DFT results

DFT (r2SCAN) run on Fe₄Ni (R-3m), (10-11) surface plane, 8.4 Å thick film finished: mean distance to the closest neighbouring atom = 2.456 Å, separation of the film's two opposite outermost atomic planes = 7.988 Å, minimum interatomic distance = 2.419 Å
DFT (r2SCAN) run on MgZrZn₂ (P4/mmm), (110) surface plane, 10.9 Å thick film finished: mean distance to the closest neighbouring atom = 2.809 Å, separation of the film's two opposite outermost atomic planes = 9.319 Å, minimum interatomic distance = 2.775 Å
DFT (r2SCAN) run on YbPd₂Si (Pnma), (010) surface plane, 10.3 Å thick film finished: mean distance to the closest neighbouring atom = 2.530 Å, separation of the film's two opposite outermost atomic planes = 9.388 Å, minimum interatomic distance = 2.377 Å
DFT-PBEsol run on TbPt2In (P63/mmc), (10-10) surface, 3.9 Å film finished: mean distance to the closest neighbouring atom = 2.646 Å, separation of the film's two opposite outermost atomic planes = 2.447 Å, minimum interatomic distance = 2.605 Å
DFT-PBEsol run on LaIn, (110) film, about 14 Å thick, with Ag for the outermost In finished: mean distance to the closest neighbouring atom = 3.206 Å, thickness d from the bottommost to the topmost atom = 10.75 Å, substituent–host nearest-neighbor distance in the film = 3.099 Å
DFT (r2SCAN) run on CdIn₂GeAs₄ (I-42m), (100) surface plane, 12.0 Å thick film finished: mean distance to the closest neighbouring atom = 2.525 Å, separation of the film's two opposite outermost atomic planes = 12.92 Å, minimum interatomic distance = 2.397 Å
DFT (r2SCAN) run on CaPtGa₂ (Cmcm), (010) surface plane, 15.1 Å thick film finished: mean distance to the closest neighbouring atom = 2.679 Å, separation of the film's two opposite outermost atomic planes = 13.75 Å, minimum interatomic distance = 2.577 Å
hybrid DFT (HSE06) run on Rb₂LiCrBr₆ (P-3m1), (10-10) surface plane, 6.3 Å thick film finished: mean distance to the closest neighbouring atom = 2.721 Å, separation of the film's two opposite outermost atomic planes = 3.993 Å, minimum interatomic distance = 2.514 Å